DFT results

crystal & space group & case & theory & change in volume [%] \\
\hline
In$_3$O$_4$Br & P4/mmm & under 8 GPa pressure & DFT-PBEsol & -10.57 \\